Calculated properties

LiGaO2 (P41212)
functional: a calculation of effective masses (r2SCAN on HSE06's structure, without spin-orbit coupling)
VB1–VB2 splitting at the VBM: 0.09 eV

NH₄AlGeO₄ (Pna2₁)
functional: r²SCAN
VB1–VB2 splitting at the VBM: 0.19 eV